Computed values

* reaction BCl(OH)<sub>2</sub>(g) + e⁻ → B(OH)<sub>2</sub>(g) + Cl⁻(g): r2SCAN-D4//ωB97X-D3(BJ) (remark: not checked against measurements) thermochemical threshold energy at 0 K 1.53 eV
* e + B(SiCl<sub>3</sub>)Cl<sub>2</sub> → SiCl<sub>3</sub> + BCl<sub>2</sub>+ + 2e (dissociative ionization, gas phase): r2SCAN-D4//ωB97X-D3(BJ) (remark: not checked against measurements) thermochemical threshold energy at 0 K 10.88 eV
* gas-phase dissociative electron attachment e⁻ + AlMe(NEt2) → AlMe + NEt2⁻: r2SCAN-D4//ωB97X-D3(BJ) (remark: not checked against measurements) thermochemical threshold energy at 0 K 1.84 eV
* the gas-phase ion-pair formation e⁻ + SiHFClI → SiHFCl⁺ + I⁻ + e⁻: B2GP-PLYP-D3(BJ)//ωB97X-D3(BJ) (remark: not checked against measurements) thermochemical threshold energy at 0 K 8.31 eV
* the gas-phase dissociative electron attachment e⁻ + WCl5(NCMe) → WCl4(NCMe) + Cl⁻, NCMe: acetonitrile: ωB97M-V//ωB97X-D3(BJ) (remark: not checked against measurements) thermochemical threshold energy at 0 K -1.14 eV
* gas-phase dissociative electron attachment e⁻ + ZnMe(OMe) → Zn(OMe)⁻ + CH3: B2GP-PLYP-D3(BJ)//ωB97X-D3(BJ) (remark: not checked against measurements) thermochemical threshold energy at 0 K 1.53 eV
* gas-phase dissociative ionization e⁻ + C6H5Cl → C6H4Cl (SMILES Clc1[c]cccc1) + H⁺ + 2 e⁻, parent molecule: chlorobenzene: ωB97M-V//ωB97X-D3(BJ) thermochemical threshold energy at 0 K 18.36 eV
* reaction MoF<sub>4</sub>Cl(g) + e⁻ → MoF<sub>3</sub>Cl⁻(g) + F(g): r2SCAN-D4//ωB97X-D3(BJ) (remark: not checked against measurements) thermochemical threshold energy at 0 K 1.94 eV
* Ta(NH<sub>2</sub>)⁺ + Cl + 2e⁻ channel in electron ionization of gaseous TaCl(NH<sub>2</sub>): CCSD(T)//ωB97X-D3(BJ) (remark: not checked against measurements; a ground state's spin is unsure) thermochemical threshold energy at 0 K 11.95 eV
* the gas-phase dissociative ionization e⁻ + GaCl2(NSi2H6) → GaCl2 + NSi2H6⁺ (rearranged) + 2 e⁻: ωB97M-V//ωB97X-D3(BJ) (remark: not checked against measurements) thermochemical threshold energy at 0 K 9.63 eV
* the gas-phase dissociative ionization e⁻ + MgEtCl → MgEt + Cl⁺ + 2 e⁻: ωB97M-V//ωB97X-D3(BJ) (remark: not checked against measurements) thermochemical threshold energy at 0 K 17.92 eV
* gas-phase dissociative ionization e⁻ + Si(OH)3(OMe) → Si(OH)2(OMe) + OH⁺ + 2 e⁻: r2SCAN-D4//ωB97X-D3(BJ) (remark: not checked against measurements) thermochemical threshold energy at 0 K 18.60 eV
* the gas-phase ion-pair formation e⁻ + Al(vinyl)3 → Al(vinyl)2⁺ + C2H3⁻ + e⁻: ωB97M-V//ωB97X-D3(BJ) (remark: not checked against measurements) thermochemical threshold energy at 0 K 9.45 eV
* gas-phase dissociative electron attachment e⁻ + MeCHO → HCO⁻ + CH3, parent molecule: acetaldehyde: r2SCAN-D4//ωB97X-D3(BJ) (remark: not checked against measurements) thermochemical threshold energy at 0 K 3.11 eV
* reaction Nb(NH<sub>2</sub>)<sub>5</sub>(g) + e⁻ → Nb(NH<sub>2</sub>)<sub>4</sub>⁻(g) + NH<sub>2</sub>(g): B2GP-PLYP-D3(BJ)//ωB97X-D3(BJ) (remark: not checked against measurements; a ground state's spin is unsure) thermochemical threshold energy at 0 K 3.25 eV
* gas-phase dissociative ionization e⁻ + Y(MeCp) → Y + MeCp⁺ + 2 e⁻: ωB97M-V//ωB97X-D3(BJ) (remark: not checked against measurements; a ground state's spin is unsure; an atom's spin-orbit lowering may be too small) thermochemical threshold energy at 0 K 11.98 eV
* reaction FeO<sub>2</sub>(g) + e⁻ → FeO(g) + O⁻(g): r2SCAN-D4//ωB97X-D3(BJ) (remark: not checked against measurements; a ground state's spin is unsure) thermochemical threshold energy at 0 K 3.11 eV
* SO<sub>2</sub>F⁺ + F + 2e⁻ channel in electron ionization of gaseous SO<sub>2</sub>F<sub>2</sub>: ωB97M-V//ωB97X-D3(BJ) (remark: not checked against measurements) thermochemical threshold energy at 0 K 15.15 eV
* gas-phase dissociative electron attachment e⁻ + Ge(vinyl)3 → Ge(vinyl)2⁻ + C2H3: ωB97M-V//ωB97X-D3(BJ) (remark: not checked against measurements) thermochemical threshold energy at 0 K 1.31 eV
* gas-phase dissociative ionization e⁻ + SiI(NMe2)2 → Si(NMe2)2⁺ + I + 2 e⁻: B2GP-PLYP-D3(BJ)//ωB97X-D3(BJ) (remark: not checked against measurements) thermochemical threshold energy at 0 K 8.92 eV
* gas-phase dissociative ionization e⁻ + AgCl(CNMe) → AgCl⁺ + CNMe + 2 e⁻, CNMe: methyl isocyanide: CCSD(T)//ωB97X-D3(BJ) (remark: not checked against measurements) thermochemical threshold energy at 0 K 11.63 eV
* OH⁻ formation from RuO<sub>2</sub>(OH)<sub>2</sub> by gas-phase DEA with loss of neutral RuO<sub>2</sub>(OH): ωB97M-V//ωB97X-D3(BJ) (remark: not checked against measurements) thermochemical threshold energy at 0 K 1.00 eV
* gas-phase dissociative ionization e⁻ + GaMe2(OMe) → GaMe2⁺ + OCH3 + 2 e⁻: PBE0-D3(BJ)//ωB97X-D3(BJ) (remark: not checked against measurements) thermochemical threshold energy at 0 K 9.77 eV
* gas-phase ion-pair formation e⁻ + ZnEt(NHtBu) → Zn(NHtBu)⁻ + C2H5⁺ + e⁻: r2SCAN-D4//ωB97X-D3(BJ) (remark: not checked against measurements) thermochemical threshold energy at 0 K 9.81 eV